Calculated properties

Crystal  System  Method  Remark  C_Q (e²qQ/h) of ²H [MHz]  EFG asymmetry parameter η
underdense amorphous InGaZnO4 of density 5.24 g/cm³  H atom (neighbours Zn at 1.67 Å (which has 3 O), In at 1.89 Å (2 O); nearest O at 2.85 and 2.98 Å) at an O vacancy holding one H (charge -1; as H on metal; the missing O was bonded to 2 In and 2 Zn; nearest metals In at 1.5 Å, In at 2.1 Å, Zn at 2.5 Å, Zn at 2.6 Å and Ga at 3.9 Å)  LAK on r2SCAN geometries  such values missed their lab check, which had only other elements; a learned potential made the glass; metals trap two of the electrons, and in HSE06 such forms are almost never as stable as charge +1  0.078  0.11